According to MACE-MPA-0 (machine-learned potential), a neutral lithium interstitial defect in open-framework Si (Si24) (space group #63) (36-atom supercell, referenced to the pure elements) has an E_form of -0.38 eV.